Calculated properties

α-cristobalite SiO2(101) with a single-silanol density of 4.9 nm⁻², reaction O-Ta(NMe2)4* → O-Ta(NMe2)2(NMeCH2)* + HNMe2 (hydrogen transfer between ligands; following O-H* + Ta(NMe2)5 → O-Ta(NMe2)4* + HNMe2; the grafted Ta is bonded to one O of the surface), simulation cell of area 1.63 nm²; r2SCAN+rVV10 (remark: charges from the smooth valence density); Bader charge of the reacting Ta atom at the transition state 2.61 e; Bader charge of the reacting C atom at the transition state 0.05 e; Bader charge of the reacting H atom at the transition state 0.32 e; Bader charge of the reacting N atom at the transition state -1.26 e